Calculated properties

Task: estimate the r2SCAN ΔSCF on r2SCAN+rVV10 geometries result for an N atom (in C12H33N4Ti; bonded to 2 C and Ti; N-C 1.45 to 1.46 Å, N-Ti 1.98 Å) of reacted Ti(NEtMe)4 (turned into C12H33N4Ti (with H from the slab, on O)) on (101) face of alpha-cristobalite SiO₂ carrying 4.9 hydroxyls per square nanometre as single silanols (adsorbed at a surface density of 0.61 × 10¹⁴ per cm²) (remark: not checked against measurements; other products may be lower).
Answer: core-level N 1s binding-energy shift (relative to N bonded to 2 C and Ti in gaseous Ti(NEtMe)4) -0.06 eV, initial-state part of the N 1s shift (relative to N bonded to 2 C and Ti in gaseous Ti(NEtMe)4) 0.54 eV and final-state (screening) part of the N 1s shift (relative to N bonded to 2 C and Ti in gaseous Ti(NEtMe)4) -0.60 eV

Q: What does r2SCAN ΔSCF give for a F dopant on a N site next to a Ga vacancy defect in GaN (gallium mononitride) (charge -1, atom: N with 3 Ga at 1.85 to 1.86 Å, 2.1 Å from the defect) (remark: such values missed their lab check)?
A: The N 1s binding energy shift with respect to the pristine bulk is -1.86 eV, the N 1s initial-state CLS vs. defect-free bulk is -1.90 eV and the final-state term of the N 1s CLS (referenced to the defect-free bulk) is 0.04 eV.

Q: What does PBEsol ΔSCF on r2SCAN geometries give for a N dopant on an O site next to a Si dopant on an Al site in α-aluminum(III) oxide (charge 0, atom: N with 1 Si at 1.72 Å and 3 Al at 1.86 to 1.96 Å, part of the defect) (remark: such values missed their lab check)?
A: The N 1s binding energy minus that of nitrogen substituting for oxygen in charge state -1 is 1.19 eV.

Task: estimate the r2SCAN ΔSCF on r2SCAN+rVV10 geometries result for an N atom (bonded to 2 C and Ta, and to Ga of the surface) of intact adsorbed Ta(NMe2)5 on clean amorphous InGaZnO₄ (adsorbed at a surface density of 0.86 × 10¹⁴ per cm²) (remark: not checked against measurements; one small patch, and a learned potential made the glass; partly dissociated, with a bond stretched by over 18%; at best metastable, as a reacted form is lower; a bond of the surface opens).
Answer: core-level N 1s binding-energy shift (relative to N bonded to 2 C and Ta in gaseous Ta(NMe2)5, 1.45, 1.45 and 1.98 Å from its heavy neighbours) 0.87 eV, initial-state part of the N 1s shift (relative to N bonded to 2 C and Ta in gaseous Ta(NMe2)5, 1.45, 1.45 and 1.98 Å from its heavy neighbours) 1.85 eV and final-state (screening) part of the N 1s shift (relative to N bonded to 2 C and Ta in gaseous Ta(NMe2)5, 1.45, 1.45 and 1.98 Å from its heavy neighbours) -0.98 eV

Task: estimate the r2SCAN ΔSCF on HSE06 geometries result for an N atom (bonded to 3 Si at 1.65 to 1.71 Å; 4.5 Å into the amorphous Si3N4 from the interface) in a stack of amorphous Al₂O₃ on an amorphous Si₃N₄ substrate (remark: atoms' shifts narrowly missed their lab check; one small model of the interface).
Answer: N 1s chemical shift from the average binding energy in the bulk-like region of the amorphous Si₃N₄ -0.74 eV

Q: What does r2SCAN ΔSCF on HSE06 geometries give for an N atom (bonded to 3 Si at 1.72 to 1.79 Å; 5.7 Å into the amorphous Si3N4 from the interface at the Ga face (0001) of GaN) in a stack of Si₃N₄ on the polar planes of GaN (remark: atoms' shifts narrowly missed their lab check; one small model of the interface; includes this model's interface dipole)?
A: The core-level shift (CLS) of N 1s from its mean binding energy at interior sites of the GaN is 0.36 eV.

Q: What does RPBE ΔSCF on r2SCAN+rVV10 geometries give for an N atom (bonded to 2 N, and to 2 Ru of the surface) of intact adsorbed benzotriazole on Ru(0001)-p(2×2)-O (θ = 1/4, hcp sites) (adsorbed at a surface density of 0.99 × 10¹⁴ per cm²) (remark: not checked against measurements)?
A: The core-level N 1s binding-energy shift (relative to N bonded to 2 N in gaseous benzotriazole, after adding the adsorbate-free surface's work function) is -0.56 eV.

Q: What does RPBE ΔSCF on r2SCAN+rVV10 geometries give for an N atom (in C10H24MoN3; bonded to 2 C and Mo) of reacted Mo(NtBu)2(NMe2)2 (split into C10H24MoN3 (on Mo) and C2H6N (on Mo)) on bare Mo(110) surface (adsorbed at a surface density of 0.65 × 10¹⁴ per cm²) (remark: not checked against measurements; other products may be lower)?
A: The core-level N 1s binding-energy shift (relative to N bonded to 2 C and Mo in gaseous Mo(NtBu)2(NMe2)2, after adding the adsorbate-free surface's work function) is -0.54 eV.

Q: What does PBEsol ΔSCF on HSE06 geometries give for an N atom (bonded to 1 H at 1.01 Å and 2 Si at 1.71 to 1.73 Å; 4.6 Å into the amorphous Si4O5N2 from the interface) in a stack of Si₄O₅N₂-on-silicon system with (001) substrate orientation (remark: atoms' shifts narrowly missed their lab check; one small model of the interface)?
A: The N 1s chemical shift from the average binding energy in the bulk-like region of the amorphous Si₄O₅N₂ is 0.43 eV, the N 1s XPS shift (initial-state part, referenced to the average peak position inside the amorphous Si₄O₅N₂ film) is 0.14 eV and the final-state (relaxation) component of the N 1s chemical shift referenced to the mean peak position inside the amorphous Si₄O₅N₂ is 0.29 eV.

Task: estimate the RPBE ΔSCF on r2SCAN+rVV10 geometries result for an N atom (bonded to 2 C, and to Ir of the surface) of intact adsorbed pyridine on Ir(111) surface with a 1/4 ML (2×2) oxygen overlayer in fcc hollow sites (adsorbed at a surface density of 0.98 × 10¹⁴ per cm²) (remark: not checked against measurements; at best metastable, as a reacted form is lower).
Answer: core-level N 1s binding-energy shift (relative to N bonded to 2 C in gaseous pyridine, after adding the adsorbate-free surface's work function) 0.35 eV

Task: estimate the RPBE ΔSCF on r2SCAN+rVV10 geometries result for an N atom (in C6H15NSi; bonded to 2 C and Si, and to W of the surface) of reacted SiH3(NiPr2) (split into C6H16NSi (on W) and H (on W)) on bare W(110) surface (adsorbed at a surface density of 0.88 × 10¹⁴ per cm²) (remark: not checked against measurements; other products may be lower).
Answer: vacuum-referenced N 1s BE shift (adsorbate-free substrate's work function added) from the gas-phase SiH₃(NiPr₂) value for N with bonds to 2 C and Si -0.30 eV

Task: estimate the PBEsol ΔSCF on r2SCAN+rVV10 geometries result for an N atom (bonded to H and 2 C, and to Si of the surface) of intact adsorbed HNEt2 on bare Si(100), with buckled dimers (p(2×2)) (coverage 0.85 per nm²) (remark: not checked against measurements).
Answer: core-level N 1s binding-energy shift (relative to N bonded to H and 2 C in gaseous HNEt2) 1.48 eV